Computed values

We ran vdW-DF-cx on Hf2MoSe4Te2 [P-6m2, hexagonal] and found that its density of electronic states g(E) within roughly 0.2 eV on either side of the Fermi level is 0.312 states/eV per atom.

We ran OFR2 on hcp Al [P63/mmc, hexagonal] (uniaxial strain ε = -0.8% along [0001]) and found that its density of electronic states g(E) within roughly 0.2 eV on either side of the Fermi level is 0.414 states/eV per atom and its average Fermi velocity is 14.34 10⁵ m/s.

We ran DFT-PBEsol on Nb6CuAsP [P-6] (+2.4% biaxial strain in the (0001) plane, other dimensions held) and found that its density of electronic states g(E) within roughly 0.2 eV on either side of the Fermi level is 0.923 states/eV per atom, its E_strain is 22.21 meV per atom and its average in-plane stress (tensile positive) is 8.665 GPa.

We ran DFT-PBEsol on CuFe2MoPt4 [P4/mmm, tetragonal] ((001) in-plane biaxial strain of -0.75%) and found that its density of electronic states g(E) within roughly 0.2 eV on either side of the Fermi level is 0.649 states/eV per atom, its spin polarization near E_F is -10.07 % and its maximum local spin moment is 2.908 μ_B.

We ran DFT (r2SCAN) on CdGaMn2 [P4/mmm, tetragonal] and found that its density of electronic states g(E) within roughly 0.2 eV on either side of the Fermi level is 0.561 states/eV per atom, its average Fermi velocity is 4.772 10⁵ m/s, its spin polarization near E_F is -46.12 % and its maximum local spin moment is 3.793 μ_B.

We ran OFR2 on TiTaPt2AlCu3 [Pmm2] (-1% biaxial strain in the (001) plane) and found that its density of electronic states g(E) within roughly 0.2 eV on either side of the Fermi level is 0.618 states/eV per atom.

When FeIrZr2 [P4/mmm, tetragonal] is calculated with DFT (LDA), the density of electronic states g(E) within roughly 0.2 eV on either side of the Fermi level is 0.636 states/eV per atom, the average Fermi velocity is 5.193 10⁵ m/s, the spin polarization near E_F is 33.57 % and the maximum local spin moment is 1.072 μ_B.

We ran DFT-PBEsol on HfNb2P [Cmcm, orthorhombic] ((001) in-plane biaxial strain of +3%) and found that its density of electronic states g(E) within roughly 0.2 eV on either side of the Fermi level is 0.441 states/eV per atom, its E_strain is 27.30 meV per atom and its average in-plane stress (tensile positive) is 8.481 GPa.

When As2Ga4NP [P3m1, trigonal] is calculated with vdW-DF-C09, the density of electronic states g(E) within roughly 0.2 eV on either side of the Fermi level is 0.070 states/eV per atom.

When NiV4 [Fmmm, orthorhombic] is calculated with DFT-PBEsol, the density of electronic states g(E) within roughly 0.2 eV on either side of the Fermi level is 1.391 states/eV per atom.

We ran DFT (r2SCAN) on Bi3NiRh4Sr2 [P-4m2, tetragonal] and found that its density of electronic states g(E) within roughly 0.2 eV on either side of the Fermi level is 0.637 states/eV per atom, its spin polarization near E_F is -25.60 % and its maximum local spin moment is 0.781 μ_B.

We ran DFT-PBEsol on La4LiPd3 [Pmm2, orthorhombic] (at the lattice parameters of La4Au3Li) and found that its density of electronic states g(E) within roughly 0.2 eV on either side of the Fermi level is 0.947 states/eV per atom.